crystal; space group; system; functional; net magnetization [μB per atom]
MgNi₈; I4/mmm, #139; AFM, alternating (001) planes; DFT (PBEsol); 0.0